Calculated properties

Q: What does r2SCAN+rVV10 give for the reaction Cl* + H* → HCl(g) (recombinative desorption) at the two atoms of one dimer (Si-Cl and Si-H) on otherwise Cl-covered Si(001)-2×1 (2.36 nm² cell)?
A: The change in the reaction energy on including ZPE, with the products fully separated is -0.08 eV.